First-principles data

Within DFT (r2SCAN), Sm₂IrB₃ (101̄1) in P6/mmm is found to have a vacuum work function of 2.77 eV.

Within hybrid DFT (HSE06), BeTi(AsO₄)₂ in I4̄ is found to have a calculated direct band gap of 5.27 eV, a calculated band gap with SOC of 5.27 eV, a density ρ of 2.84 g cm⁻³ and a decomposition energy ΔEd (compound minus competing phases) of 27 meV/atom.